V3Ga2N [No. 213], (110)-oriented surface
functional: r²SCAN+rVV10
work function: 4.5 eV

Nb10C7 [C2/m], (10-1) surface
functional: r²SCAN
work function: 3.9 eV

Ni2InO4 [No. 227], (100)-oriented surface
functional: r²SCAN
work function: 5.3 eV

Hf2Si [No. 140], (112)-oriented surface
functional: PBEsol
work function: 3.6 eV

Ba2GaN [No. 62], (210)-oriented surface
functional: r²SCAN
work function: 2.2 eV

Sc2BiTe [Pbcm], (011) surface
functional: r²SCAN+rVV10
work function: 3.6 eV

Nb10Ge7 [P-31m], (0001) surface
functional: r²SCAN
work function: 3.8 eV

BaPt3In2 [P6/mmm], (21-32) surface
functional: r²SCAN
work function: 3.6 eV

TiTe3 [No. 11], (101)-oriented surface
functional: optB86b-vdW
work function: 4.8 eV

Hf5Si3 [P63/mcm], (10-12) surface
functional: r²SCAN+rVV10
work function: 4.0 eV

Pt2Au [P-3m1], (10-10) surface
functional: r²SCAN
work function: 5.5 eV

YAlC [No. 63], (130)-oriented surface
functional: r²SCAN+D4
work function: 2.9 eV